{"formula": "free-standing (001) slab of polar orthorhombic (Pca21) Hf0.5Zr0.5O2 with 4 cation layers", "case": "polar direction c, Hf/Zr/Hf/Zr plane sequence, 1×2 slab cell, O²⁻ addition (positive face) and removal (negative face), 1 of each per 53 Å² cell", "xc": "r2SCAN+rVV10", "remark": "not checked against measurements; it may have no barrier to the lower form; only metastable", "bulk-referenced out-of-plane strain between cation planes 1 and 2 (labeled from the face with positive bound polarization charge) [%]": 1.1, "bulk-referenced out-of-plane strain between cation planes 2 and 3 (labeled from the face with positive bound polarization charge) [%]": -0.9}
{"formula": "freestanding Ga2O3 membrane with (001) faces and 6 cation layers, taken from the β polymorph (C2/m)", "case": "each face with 2 O swapped for NH per 37 Å² cell, 2 × 1 lateral supercell, indexing cell 12.2 × 3.0 × 5.8 Å", "xc": "r2SCAN+rVV10", "remark": "not checked against measurements", "interlayer relaxation between cation layers 1 and 2 relative to the bulk (numbered from the surface, averaged over both faces) [%]": 0.9, "interlayer relaxation between cation layers 2 and 3 relative to the bulk (numbered from the surface, averaged over both faces) [%]": -0.6, "interlayer relaxation between cation layers 3 and 4 relative to the bulk (numbered from the surface, averaged over both faces) [%]": -0.3}
{"formula": "substrate-free HfO2 film 5 cation layers thick, cut parallel to the (010) plane of the monoclinic P21/c crystal", "case": "no adsorbates", "xc": "r2SCAN+rVV10", "remark": "this method missed its lab check", "interlayer relaxation between cation layers 1 and 2 relative to the bulk (numbered from the surface, averaged over both faces) [%]": -8.4, "interlayer relaxation between cation layers 2 and 3 relative to the bulk (numbered from the surface, averaged over both faces) [%]": 0.9}
{"formula": "a free-standing (101) film of 2 cation layers cut from rutile (P42/mnm) SnO2", "case": "bare", "xc": "r2SCAN+rVV10", "remark": "this method missed its lab check", "interlayer relaxation between cation layers 1 and 2 relative to the bulk (numbered from the surface, averaged over both faces) [%]": -5.5}
{"formula": "free-standing (101) slab of polar orthorhombic (Pca21) ZrO2 with 8 cation layers", "case": "polarization along c, fluorine substituted for oxygen 2:1 on both surfaces, 3 O replaced per surface per 37 Å² cell", "xc": "r2SCAN+rVV10", "remark": "not checked against measurements; it may have no barrier to the lower form; only metastable", "bulk-referenced out-of-plane strain between cation planes 1 and 2 (labeled from the face with positive bound polarization charge) [%]": -4.7, "bulk-referenced out-of-plane strain between cation planes 2 and 3 (labeled from the face with positive bound polarization charge) [%]": 14.9, "bulk-referenced out-of-plane strain between cation planes 3 and 4 (labeled from the face with positive bound polarization charge) [%]": -3.5, "bulk-referenced out-of-plane strain between cation planes 4 and 5 (labeled from the face with positive bound polarization charge) [%]": 1.1, "bulk-referenced out-of-plane strain between cation planes 5 and 6 (labeled from the face with positive bound polarization charge) [%]": 4.8, "bulk-referenced out-of-plane strain between cation planes 6 and 7 (labeled from the face with positive bound polarization charge) [%]": 4.0}